Simulation summary

According to rVV10, a sheet of Ge3AsP2 (C2/m) (1 layer) has a calculated band gap of 1.54 eV. At the DFT-r2SCAN level, a SrBaSbI(11-20) slab (R3m, rhombohedral) (slab thickness = 4.9 Å) shows a calculated band gap of 1.68 eV. At the HSE12 level, a sheet of MgV2Cl6 (C2/m) (1 layer) (remark: not the ground state) shows a calculated band gap of 4.98 eV. At the DFT-r2SCAN level, a (111) slab of intermetallic Ir3Rh (roughly 9 Å in thickness, outermost Rh sites occupied by Fe) shows a calculated band gap of 0.00 eV. At the HSEsol level, an intermetallic MgNi2Cu3(0001) slab (R-3m, rhombohedral) (slab thickness = 18.8 Å) shows a calculated band gap of 0.00 eV. According to DFT-r2SCAN, K3NaAu2As2 (potassium sodium gold arsenide) (Pm, monoclinic) has a calculated band gap of 1.03 eV. According to M06-2X, MgZnSi2N4 (I-4) has a calculated band gap of 7.48 eV. According to DFT-HSE06, intermetallic V3Ir5 (Amm2, orthorhombic) has a calculated band gap of 0.00 eV. In the lab, bulk AgAlTe2 (chalcopyrite, I-42d) shows a band gap of 2.35 eV. At the DFT-r2SCAN level, a (110) slab of AgAlTe2 (silver aluminum telluride) (Pmn2_1, orthorhombic) (slab thickness = 7.9 Å) shows a calculated band gap of 1.75 eV. At the DFT-HSE06 level, a (100) slab of Cs2CuAuCl6 (cesium copper gold chloride) (I4/mmm, tetragonal) (slab thickness = 14.2 Å) shows a calculated band gap of 1.69 eV. According to PBEsol+DMFT, an intermetallic FeCo3(10-10) slab (P-3m1, trigonal) (slab thickness = 6.4 Å) has a calculated band gap of 0.00 eV. According to HISS, the (001) surface of Mg5Pt2 (C2/c) (7.5 Å film) has a calculated band gap of 0.00 eV. According to HSEsol, Al6Ni2Au3PtZr4Hf2 (Cm, monoclinic) has a calculated band gap of 0.00 eV. According to DFT-HSE06, Au5Cu4 (I4/mmm) has a calculated band gap of 0.00 eV. According to DFT-HSE06, Sc5Co4Cu (P4/mmm) has a calculated band gap of 0.00 eV. According to HSE12, Fe5AlSi4 (iron aluminum silicide) (P4/mmm, tetragonal) has a calculated band gap of 0.00 eV.